First-principles data

We ran HSE06 hybrid DFT on V_O–N complex near the a-HfO2/a-In2O3 interface (2.0 Å into the amorphous HfO2 from interface 1) (remark: one site in one model; not checked against measurements) and found that its binding energy E_b referenced to an isolated N atom, positive for a bound state, with the defect charge unchanged at 0 is 4.34 eV.

We ran HSE06 hybrid DFT on (V_O + N) near the interface of GaN(1-100) with overlying SiO2 (0.7 Å into the amorphous SiO2 from interface 1) (remark: one site in one model; includes a wider rearrangement of the stack; not checked against measurements) and found that its binding energy E_b referenced to an isolated N atom, positive for a bound state, with the defect charge unchanged at 0 is 4.38 eV, its energy released on binding a free N atom with the Fermi level in the middle of the GaN band gap is 4.38 eV and its energy cost of removing the bound N as a free atom with E_F at the conduction band edge of GaN is 5.96 eV.

When an O vacancy with added N near the interface of Al2O3 on As-terminated GaAs(001) (1.8 Å into the amorphous Al2O3 from interface 1, the upper As-terminated (001) face of GaAs against Al2O3) is calculated with r2SCAN meta-GGA (remark: one site in one model; not checked against measurements), the binding energy E_b referenced to an isolated N atom, positive for a bound state, with the defect charge unchanged at -1 is 9.51 eV, the E_bind(N) (relative to the isolated atom, ε_F at the VBM of GaAs, positive if exothermic) is 8.27 eV, the energy released on binding a free N atom with the Fermi level in the middle of the GaAs band gap is 8.70 eV and the energy cost of removing the bound N as a free atom with E_F at the conduction band edge of GaAs is 9.13 eV.